First-principles data

r²SCAN predicts that Ru interstitial in a-Pd₈₀Si₂₀ (largest-void insertion with ionic relaxation, mean of the per-site values) (remark: not checked against measurements; a learned potential made the glass) has a solution energy with bulk ruthenium as the reference state of 1.60 eV.
r²SCAN predicts that the V_Ni–H complex in orthorhombic dinickel silicide (Pnma, orthorhombic) (energetically preferred Ni site, 2 Ni and 1 Si around H, vacancy creation energy counted, H supplied by H₂ gas, removed Ni transferred to its elemental reservoir) (remark: not checked against measurements) has an E_sol (no ZPE) of 1.79 eV and a dissolution energy including zero-point vibrational energy of 1.83 eV.
r²SCAN gives Hf interstitial in a-Ru₅₀Ta₅₀ (largest-void insertion with ionic relaxation, mean of the per-site values) (remark: not checked against measurements; a learned potential made the glass) a solution energy with bulk hafnium as the reference state of 0.14 eV.
DD-PBE0 on r2SCAN geometries gives amorphous silicon oxycarbide with 9% C and without H, containing one interstitial Al atom (q = +3, EF = Eg/2 above the VBM, average of the lowest-energy sites of all cells) (remark: not checked against measurements; the glass is a bond-switching model) a solution energy relative to an isolated Al atom of -1.04 eV.
r²SCAN predicts that Ni interstitial in a-CaMgSi₂O₆ (q = +1, EF = Eg/2 above the VBM, average of the lowest-energy sites of all cells) (remark: not checked against measurements; a learned potential made the glass) has a solution energy with bulk nickel as the reference state of 1.37 eV and a solution energy relative to an isolated Ni atom of -3.22 eV.
rev-vdW-DF2 on r2SCAN+rVV10 geometries gives one H2O molecule in porous carbon-doped oxide (SiCOH) with a methyl-to-silicon ratio of 2:3 (Si₂₇C₁₈O₄₅H₅₄ supercell) (most stable location in one simulation box, center-to-nearest-atom distance in undisturbed glass: 2.43 Å, shortest contact: H···O 1.93 Å) (remark: not checked against measurements; the glass is a bond-switching model) a binding energy of the dissolved species in the host (free gas as zero, negative if bound) of -0.46 eV.
PBE0-D3(BJ) on r2SCAN+rVV10 geometries predicts that one N2 molecule in organosilicate glass (SiCOH) with CH3/Si = 1 (Si₂₂C₂₂O₃₃H₆₆ model) (most stable location in one simulation box, center-to-nearest-atom distance in undisturbed glass: 2.39 Å, shortest contact: N···H 2.76 Å) (remark: not checked against measurements; the glass is a bond-switching model) has a binding energy of the dissolved species in the host (free gas as zero, negative if bound) of -0.19 eV.
PBEsol on r2SCAN geometries predicts that indium in an interstitial position (Inᵢ) in orthorhombic nickel monosilicide (Pnma, orthorhombic) (remark: not checked against measurements; it pushes an atom of Ni off its site) has an impurity formation energy of In with μ_In = E_bulk(In) of 3.82 eV.